Calculated properties

B3LYP+SOC predicts that Li2Ga2S2TeSe [P1] (remark: doubtful: it includes the strain energy of another functional's geometry) has an energy of mixing from LiGaSTe and LiGaSSe in the Cc structure of 5.911 meV/atom.